Simulation summary

r2SCAN+rVV10 run on ZnO (wurtzite), Sc content 12.5% of cation sites, compensating cation vacancies 6.25% of cation sites, zero pressure, one Zn39Sc6O48 SQS (remark: not checked against measurements) finished: piezoelectric coupling coefficient k_t^2 = 16.5 %
DFT (LDA) run on wurtzite ZnS alloyed with Cd at 50% of the cation sites, zero pressure, one Zn24Cd24S48 SQS (remark: not checked against measurements) finished: piezoelectric coupling coefficient k_t^2 = 1.1 %
DFT (r2SCAN) run on Zn/Ge co-substituted wurtzite GaN with cation-site fractions of 25% Zn and 25% Ge, zero pressure, one Ga24Zn12Ge12N48 SQS (remark: not checked against measurements) finished: piezoelectric coupling coefficient k_t^2 = 1.0 %
hybrid DFT (HSE06) run on hexagonal wurtzite AlN with 2.08% anion-site As doping, Al48N47As supercell, cell shape and volume relaxed to zero stress (remark: the same calculation in r2SCAN+rVV10 missed its lab check) finished: piezoelectric coupling coefficient k_t^2 = 7.1 %
r2SCAN+rVV10 run on Ca/Zr co-substituted wurtzite GaN with cation-site fractions of 16.7% Ca and 16.7% Zr, (0001) film, 0% biaxial strain, one Ga32Ca8Zr8N48 SQS (remark: not checked against measurements) finished: piezoelectric coupling coefficient k_t^2 = 7.6 %
DFT (LDA) run on Zn0.67Mg0.33O (wurtzite), Ge content 4.17% of cation sites, compensating cation vacancies 4.17% of cation sites, zero pressure, one Zn28Mg16Ge2O48 SQS (remark: not checked against measurements) finished: piezoelectric coupling coefficient k_t^2 = 17.0 %
r2SCAN+rVV10 run on wurtzite ZnS alloyed with Mg at 33.3% of the cation sites, zero pressure, one Zn32Mg16S48 SQS (remark: not checked against measurements) finished: piezoelectric coupling coefficient k_t^2 = 1.5 %